Simulation summary

reaction Ir(C2H4)2(Cp)* → Ir(C2H4)2* + (Cp)* on Ir(211) precovered with 5.5 H per nm², periodic surface cell of 1.82 square nanometres by rev-vdW-DF2 (remark: this method missed its lab check on clean surfaces' barriers; an adsorbate's ring lies on the surface, and has nearly left its metal; the barrier may be far too high, as the path may not begin at the reactant's lowest pose) => activation energy from the adsorbed reactant 1.32 eV
the reaction CH3NH* → CH3N* + H* on Al/Cu-terminated θ-CuAl2(101) by rev-vdW-DF2 (remark: this method missed its lab check) => activation energy from the adsorbed reactant 1.33 eV
SiFCH3(a) → SiCH3(a) + F(a) on Ti5Si3(0001)-Si/Ti by RPBE//rev-vdW-DF2 (remark: the program warned about an electronic state; the barrier may be too low, as DFT didn't follow the whole path) => activation energy from the adsorbed reactant 0.13 eV
SiF₃I* → SiF₃* + I* on Si-terminated HfSi(210) (b < c < a) by RPBE//rev-vdW-DF2 => activation energy from the adsorbed reactant 0.37 eV, saddle-point energy with respect to the gaseous reactant 0.30 eV